First-principles data

| formula | symmetry | theory | cell volume per atom [Å^3/atom] |
|---|---|---|---|
| Ca2Pd2Li | Immm | HISS | 22 |